Computed values

| formula | space group | functional | volume [Å³/atom] |
|---|---|---|---|
| Au1 Ca3 Ga2 | No. 65 | r2SCAN meta-GGA | 24.0 |